Crystal  Symmetry  Case  Functional  Remark  Result
ZnAuZr2  I4/mmm  -  DFT (PBEsol)  -  volume 18 Å3/atom
AlZnTa2  Amm2  +3% biaxial (001) strain at constant perpendicular cell length  r2SCAN+SOC  -  calculated band gap 0.0 eV
Bi2GeO5  Cmc21  +1.5% biaxial (100) strain at constant perpendicular cell length  r2SCAN meta-GGA  -  wavenumber of the lowest-lying optical phonon at the Brillouin zone centre (negative if imaginary) 56.26 cm^-1; average electronic part of the relative permittivity 4.752; orientationally averaged refractive index in the long-wavelength limit 2.180
Sc6O  P-31m  -  DFT (PBEsol)  -  electronic density of states near the Fermi level (within about 0.2 eV) 1.476 states/eV per atom; Hill-averaged shear modulus GH 42.21 GPa; Young's modulus (Voigt–Reuss–Hill average) 105.9 GPa; second-order elastic constant C11 131.6 GPa; second-order elastic constant C12 48.48 GPa; second-order elastic constant C13 37.89 GPa
hcp ruthenium  P63/mmc  -  PET-OMAD-S (machine-learned potential)  without LO-TO splitting  ω_max(Γ) 254 cm^-1
ZnPtSr2  P4/mmm  -  DFT (PBEsol)  -  ρ0λ averaged over transport directions 14.03 10⁻¹⁶ Ω m²; basal-plane resistivity scaling figure of merit (ρ0λ) 14.02 10⁻¹⁶ Ω m²; ρλ product along [001] 14.05 10⁻¹⁶ Ω m²; E − E(R3m) 158.8 meV per atom; isotropic Poisson ratio (VRH) 0.277; speed of sound (longitudinal, polycrystalline) 3.173 km/s
Al2GaP2As  P3m1  -  r2SCAN meta-GGA  -  formation energy -0.6 eV per atom
GaZnNi  Imma  -  r2SCAN meta-GGA  -  volume 15 Å3/atom
WNb  Fd-3m  uniaxial [001] strain of -1%  r2SCAN meta-GGA  without LO-TO splitting  ω_max(Γ) 254 cm^-1
CuSi  Pm-3m  -  r2SCAN meta-GGA  -  volume 13 Å3/atom
BaNiCuSi  P63mc  -  HSE06 hybrid DFT  -  calculated band gap 0.0 eV
InAu2Ca  P4/mmm  -  DFT (PBEsol)  -  volume 21 Å3/atom
CuIr2Mg3  Cmmm  -  r2SCAN meta-GGA  -  volume 15 Å3/atom
Al2AgSe3I  Cm  -  r2SCAN meta-GGA  -  electron band mass 0.21 m0
TaB3  C2/m  -  HSE06 hybrid DFT  -  electronic density of states near the Fermi level (within about 0.2 eV) 0.133 states/eV per atom
HfNb3N4  Pmmm  -  PET-OMAD-S (machine-learned potential)  -  volume 11 Å3/atom